[r2SCAN+D4] Ge5Te6 (space group R-3m): density ρ = 6.17 g/cm3, formation energy with respect to competing phases = 29 meV atom⁻¹, density of states at the Fermi level = 0.53 per eV per atom
[r2SCAN+U] NiSnO3 (space group R-3): density ρ = 6.71 g/cm3, formation energy with respect to competing phases = 52 meV atom⁻¹
[r2SCAN+rVV10] NaRhTe2 (space group P-3m1): density ρ = 6.40 g/cm3, formation energy with respect to competing phases = 10 meV atom⁻¹, E_coh per atom = 3.68 eV/atom
[r²SCAN] Cd2ZnTe3 (space group Cc): density ρ = 5.67 g/cm3, formation energy with respect to competing phases = 5 meV atom⁻¹, E_coh per atom = 2.30 eV/atom